Computed values

AMSET without the carriers' screening of phonons (r2SCAN's bands fitted to HSE06's, with spin-orbit coupling) gives Th3P4 (space group I-43d) an n-type Seebeck coefficient S (10¹⁹ cm⁻³, 600 K, AMSET) of -282 uV/K, an electron conductivity σ<sub>n</sub> at 600 K (10¹⁹ electrons/cm³, AMSET) of 163 S/cm, an inverse electron lifetime due to polar phonons in the impurity-free crystal at 600 K of 44.9 per ps and a POP share of the total electron scattering rate at 600 K (pure crystal) of 97 %.

AMSET without the carriers' screening of phonons (r2SCAN's bands fitted to HSE06's, with spin-orbit coupling) gives ScTlTe<sub>2</sub> (space group R-3m) (temperature: 600, bands: hse06, carriers: electrons, doping: 19) an n-type Seebeck coefficient S (10¹⁹ cm⁻³, 600 K, AMSET) of -346 uV/K, an AMSET power factor at 600 K and optimal electron doping of 18.6 μW/(cm K²) and a zT_max (n-type, 600 K, assumed κ<sub>lat</sub>) of 0.79.

AMSET in r2SCAN with spin-orbit coupling predicts that BiAuNa<sub>2</sub> (space group Cmcm) (temperature: 600, carriers: electrons, doping: 19) has an n-type Seebeck coefficient S (10¹⁹ cm⁻³, 600 K, AMSET) of -265 uV/K.